Calculated properties

We ran r2SCAN meta-GGA on WMo2C3 (space group #187) (P = 6 GPa) (remark: without LO-TO splitting) and found that its ω_max(Γ) is 734 cm-1.
We ran SevenNet-0 (machine-learned potential) on K2AuCuO4 (space group #38) (remark: without LO-TO splitting) and found that its ω_max(Γ) is 587 cm-1.